Calculated properties

According to HSE06 on r2SCAN geometries, an O atom (bonded to 2 In and 2 Zn at 2.00 to 2.24 Å) in low-density amorphous InGaZnO<sub>4</sub> (4.75 g/cm³) (quenched sample no. 2, free of defects) (remark: such values missed their lab check; a learned potential made the glass; the sign means little, as η is near 1) has a ¹⁷O NMR quadrupolar coupling parameter C_Q of 3.60 MHz.